elemental ruthenium (space group #194), Al-Cl complex (substitutional Al and off-center substitutional Cl on two Ru sites), 96-site supercell, pair separation 2.88 Å, lattice-site separation 2.71 Å, 1 common host neighbor, Cl coordinated by 3 Ru; r²SCAN (remark: this method missed its lab check on indium's pairs in Cu and Ag; may include binding to the vacancy beside Cl; the interaction reaches far, so further shells and periodic images may matter); binding energy (positive if they attract): 0.128 eV